Computed values

crystal & symmetry & system & method & remark & result \\
\hline
zincblende indium arsenide & - & H(As) center, atoms exchanged with reservoirs of the pure elements & r²SCAN+rVV10 with HSE06 band edges & a lower state may be missing; not checked against measurements & formation energy with Fermi level in mid gap 2.45 eV; most stable charge with Fermi level in mid gap 2 e \\
alpha-molybdenum ditelluride & - & As(Te) center, atoms exchanged with reservoirs of the pure elements & rev-vdW-DF2 with HSE06 band edges & not checked against measurements & formation energy with Fermi level in mid gap 0.51 eV; most stable charge with Fermi level in mid gap -1 e \\
ordered Hf0.5Zr0.5O2 & P-1, No. 2 & Na(i) center, ordered alloy, elemental reference states for all atomic chemical potentials & hybrid DFT (HSE06) & a lower state may be missing; not checked against measurements & formation energy with Fermi level in mid gap 1.06 eV; most stable charge with Fermi level in mid gap 1 e; formation energy with Fermi level at valence band top (charge +1) -1.66 eV; formation energy with Fermi level at valence band top (charge 0) 3.41 eV \\
1T-hafnium disulfide & P-3m1, No. 164 & Li(i) center, atoms exchanged with reservoirs of the pure elements & r²SCAN+rVV10 with HSE06 band edges & a lower state may be missing; not checked against measurements & formation energy with Fermi level in mid gap -2.38 eV; most stable charge with Fermi level in mid gap 1 e \\
alpha-Ga2O3 & R-3c & interstitial Co, with the pure elements as reservoirs & rev-vdW-DF2 with HSE06 band edges & a lower state may be missing; an unsure finite-size correction; not checked against measurements & formation energy with Fermi level in mid gap 1.12 eV; most stable charge with Fermi level in mid gap 3 e \\
m-hafnium oxide & - & H(i) center, atoms exchanged with reservoirs of the pure elements & rev-vdW-DF2 with HSE06 band edges & a lower state may be missing; not checked against measurements & formation energy with Fermi level in mid gap 0.36 eV; most stable charge with Fermi level in mid gap 1 e \\
cubic diamond (C) & - & substitutional Er atom, chemical potentials referenced to the elemental phases & rev-vdW-DF2 with HSE06 band edges & not converged with the cell's size; the guest's 4f shell is frozen; not checked against measurements & formation energy with Fermi level in mid gap 15.59 eV; most stable charge with Fermi level in mid gap -1 e \\
yttrium aluminum garnet (YAG) & - & Er(Y) center, atoms exchanged with reservoirs of the pure elements & r²SCAN with HSE06 band edges & the guest's 4f shell is frozen; not checked against measurements & formation energy with Fermi level in mid gap 0.10 eV; most stable charge with Fermi level in mid gap 0.00 e \\
CuAu-ordered Ga0.5Al0.5As & P-4m2, No. 115 & Sc(Ga) center, ordered alloy, elemental reference states for all atomic chemical potentials & hybrid DFT (HSE06) & a hybrid suits this metal reservoir poorly; not checked against measurements & formation energy with Fermi level in mid gap -0.71 eV; most stable charge with Fermi level in mid gap 0.00 e; formation energy with Fermi level at valence band top (charge 0) -0.71 eV \\
rutile magnesium fluoride & - & O(F) center, atoms exchanged with reservoirs of the pure elements & rev-vdW-DF2 with HSE06 band edges & not checked against measurements & formation energy with Fermi level in mid gap 4.01 eV; most stable charge with Fermi level in mid gap 0.00 e \\
cubic dysprosium oxide & - & As(i) center, atoms exchanged with reservoirs of the pure elements & hybrid DFT (HSE06) & a lower state may be missing; the guest's 4f shell is frozen; not checked against measurements & formation energy with Fermi level in mid gap 4.28 eV; most stable charge with Fermi level in mid gap 3 e; formation energy with Fermi level at valence band top (charge +3) -3.93 eV; formation energy with Fermi level at valence band top (charge +1) 1.79 eV; formation energy with Fermi level at valence band top (charge -1) 8.88 eV; formation energy with Fermi level at valence band top (charge -3) 16.91 eV \\
monoclinic ZrO2 & P21/c & Ti on Zr's site, with the pure elements as reservoirs & r²SCAN with HSE06 band edges & not checked against measurements & formation energy with Fermi level in mid gap 1.74 eV; most stable charge with Fermi level in mid gap 0.00 e \\
alpha-AlF3 & R-3c & interstitial Ru, with the pure elements as reservoirs & hybrid DFT (HSE06) & a lower state may be missing; a hybrid suits this metal reservoir poorly; not checked against measurements & formation energy with Fermi level in mid gap 5.86 eV; most stable charge with Fermi level in mid gap 1 e; formation energy with Fermi level at valence band top (charge +2) -4.08 eV; formation energy with Fermi level at valence band top (charge +1) 0.59 eV; formation energy with Fermi level at valence band top (charge 0) 8.63 eV; formation energy with Fermi level at valence band top (charge -1) 17.11 eV \\
wurtzite gallium nitride & P6_3mc, No. 186 & Ni(i) center, atoms exchanged with reservoirs of the pure elements & hybrid DFT (HSE06) & a lower state may be missing; a hybrid suits this metal reservoir poorly; not checked against measurements & formation energy with Fermi level in mid gap 3.69 eV; most stable charge with Fermi level in mid gap 1 e; formation energy with Fermi level at valence band top (charge +2) 0.81 eV; formation energy with Fermi level at valence band top (charge +1) 2.09 eV; formation energy with Fermi level at valence band top (charge 0) 4.49 eV \\
wurtzite zinc oxide & - & K(i) center, atoms exchanged with reservoirs of the pure elements & r²SCAN with HSE06 band edges & a lower state may be missing; not checked against measurements & formation energy with Fermi level in mid gap 1.83 eV; most stable charge with Fermi level in mid gap 1 e \\
α-Al2O3 & R-3c & interstitial Ti, with the pure elements as reservoirs & hybrid DFT (HSE06) & a lower state may be missing; the guest may have taken a host atom's site; a hybrid suits this metal reservoir poorly; not checked against measurements & formation energy with Fermi level in mid gap 3.69 eV; most stable charge with Fermi level in mid gap 3 e; formation energy with Fermi level at valence band top (charge +4) -11.27 eV; formation energy with Fermi level at valence band top (charge +3) -8.48 eV \\